First-principles data

With HISS, we obtain for a substitutional lead impurity at the hafnium site (Pb$_{Hf}$) in monoclinic hafnium dioxide (space group P2$_1$/c) (overall spin moment 0 μB when the defect charge is 0, 1 μB when it is -1) (remark: one charge is never the lowest (negative U); the host also self-traps holes; such barriers missed their lab check, and real ones can be far lower) a classical h⁺ capture barrier (CCD curve crossing, q$_{initial}$ = -1) of 1.82 eV and a Marcus barrier for hole capture in charge state -1 of 1.41 eV.